PET-OMat-S (machine-learned potential) predicts that the (010) surface of Ca2N2I (C2/c) (6.1 Å film) has a surface energy of 0.4 J/m².
HSE06 gives a (110)-oriented tetragonal Ta2WAl surface (P4/mmm) (4.7 Å thin film) (remark: doubtful) a work function of 5.0 eV.
PBEsol predicts that a Ge substitutional on B (Ge_B) in rhombohedral Sr3B2O6 (R-3c) (1 in every 8 substituted) has a calculated widest gap near the Fermi level of 2.502 eV and a calculated gap between filled and empty levels of 0.598 eV.
vdW-DF-cx predicts that a Ru substitutional on W (Ru_W) in hexagonal WC (P-6m2) (1 in every 18 substituted) (remark: doubtful: it includes the strain energy of another functional's geometry) has a substitution energy of 1.2 eV.